Computed values

[HISS] HfS2BrCl [P1] (remark: doubtful: it includes the strain energy of another functional's geometry): energy of mixing from HfS2Br2 and HfS2Cl2 in the P-1 structure = 2.909 meV/atom